DFT results

* hydrogenated amorphous silicon-carbon alloy (a-SiC:H) with 42 at.% H (model composition Si₄₀C₄₄H₆₀), reaction Si-CH3 + NH3 → Si-NH2 + CH4 of one molecule with one Si-CH3 bond, for one 1.85 Å bond chosen for a low-energy transition state, attacked Si bonded to 4 C, leaving C bonded to 3 H and 1 Si at 105°, 111° and 116° to that bond: PBE0-D3(BJ) on r2SCAN+rVV10 geometries (remark: the same calculation in r2SCAN+rVV10 missed its lab check on reaction energies; the glass is a bond-switching model) reaction energy (relative to the gas-phase molecule and pristine glass, by-product in the gas phase, negative if exothermic) -0.73 eV
* reaction Al(EtCp)Cl2* → Al(EtCp)Cl* + Cl* on Al/Co-terminated CoAl(110): optB88-vdW//rev-vdW-DF2 (remark: this method puts whole depositions too far uphill) energy change of the surface reaction, each species adsorbed on its own -0.08 eV
* amorphous Al₂O₃ with 7.2 OH/nm², reaction C2H3O2* + H* → AcOH at a full inhibitor layer of acetic acid (bound by AcOH + OH* → C2H3O2* + H2O; 5.4 per nm²), cell footprint 1.11 nm²: rev-vdW-DF2//r2SCAN+rVV10 (remark: r2SCAN+rVV10 missed its lab check on layers' densities and losses; an unconfirmed saddle; one patch of a glass that a learned potential made; the slab has a lower form) activation energy 1.62 eV
* W (110), bare, trimethoxy(propyl)silane adsorbed, cell footprint 1.13 nm²: r2SCAN+rVV10 (remark: the adsorbed molecule has a nearly broken bond) shortest silicon–tungsten distance, from the molecule to the surface 2.61 Å, shortest oxygen–tungsten distance, from the molecule to the surface 2.15 Å, adsorption-induced elongation of the molecule's longest-stretched Si-O bond 26 %, total Bader charge of the adsorbed molecule -0.95 e
* single Ir adatom on 3% biaxially tensile-strained Ti(0001): PBEsol (remark: not checked against measurements) E_d (hopping, easiest direction) 0.343 eV, exchange-mechanism migration barrier of the adatom at the surface 0.910 eV
* Cl solute atom at the [0001]-tilt Σ7 (213̄0) symmetric GB in hexagonal close-packed Ru, 0.61 nm² per solute atom: r2SCAN (remark: only its sign was checked against measurements; the host has moments that may be an artifact) Rice-Wang strengthening energy per solute atom (positive = strengthening, negative = embrittling), solute left at its as-cleaved site -4.44 eV, solute-induced change in work of separation, without solute migration to a more stable surface site -1.17 J/m^2
* amorphous TiO₂ with 4.1 OH/nm², bis(ethylcyclopentadienyl)ruthenium adsorbed on a full inhibitor layer of 3-hexyne (bound by hexyne + H* → C6H11*; 2.7 per nm²), cell footprint 1.46 nm²: r2SCAN+rVV10 (remark: not checked against measurements; one patch of a glass that a learned potential made) adsorption energy of the intact molecule, negative when bound -0.68 eV
* antipolar Pbca phase of HfO₂ with Ba substituted on 3.12% of the cation sites and 1.56% of the O sites vacant for charge compensation, lattice-matched to the polar phase's (001) plane under +3% biaxial strain, own minimum-energy orientation, cation disorder from a single Hf₃₁BaO₆₃ SQS: r2SCAN (remark: not checked against measurements) shortest pseudocubic lattice parameter 4.908 Å, b_pc (a_pc ≤ b_pc ≤ c_pc) 5.184 Å, longest pseudocubic lattice parameter 5.427 Å
* silicon nitride (Si₃N₄) [P6₃/m], β-Si₃N₄ type, under purely uniaxial compressive stress along [21̄1̄0]: r2SCAN E_strain at 0.8% compressive strain 0.7 meV per atom, E_strain at 2% compressive strain 4.5 meV per atom, E_strain at 4% compressive strain 17.8 meV per atom, E_strain at 6% compressive strain 39.6 meV per atom, E_strain at 8% compressive strain 69.5 meV per atom, E_strain at 10% compressive strain 107.0 meV per atom
* SiC adspecies on the Al termination of Al₃Ti(110): rev-vdW-DF2 Bader charge on the adsorbate (net) -2.91 e, change in work function due to adsorption of one adsorbate per 1.4 nm² 0.01 eV, highest-frequency harmonic mode of the adsorbate 682 cm⁻¹
* crystalline silicon (Fd-3m) doped to 1.5×10²¹ cm⁻³ with substitutional indium (3.12 atomic percent), neutral dopants arranged periodically, fixed undoped r2SCAN cell, without spin-orbit interaction: LAK on r2SCAN geometries (remark: not checked against measurements) valence-band shift ΔE_v relative to the undoped crystal, aligned at the host cores 0.338 eV, spectral weight P_Km(k) of the valence band edge state 80 %, projection of the VBM state onto In 12 %, doping-induced conduction band edge shift (aligned at the host cores) 0.107 eV, retained spectral weight at the conduction band minimum (CBM) 96 %, proportion of the CBM wavefunction residing on In 3.4 %
* intrinsic stacking fault on (111) in a random diamond-cubic Si0.167Ge0.833 alloy, no segregation: r2SCAN (remark: this method missed its lab check) planar fault energy 72.0 mJ/m²